First-principles data

DFT-LDA predicts that In2GaPSb2 (P3m1, #156) (remark: doubtful) has an elastic constant C44 of 25.41 GPa, a Poisson's ratio (Hill average) of 0.283, a Vickers hardness (empirical estimate) of 4.231 GPa, a longitudinal speed of sound in a polycrystal of 4.095 km/s, a transverse speed of sound in a polycrystal of 2.252 km/s and an elastic Debye temperature of 243.9 K.
PET-OMat-S (machine-learned potential) gives Ta2VN3 (Pmn2_1, #31) (remark: without LO-TO splitting) a top optical phonon of 680 cm-1.